Simulation summary

Fe2CoNiB4 (No. 6) / vdW-DF / density of states N(E) averaged over approximately E_F ± 0.2 eV 0.492 states/eV per atom / DOS spin polarization near E_F -55.35 % / maximum local spin moment 0.892 Bohr magnetons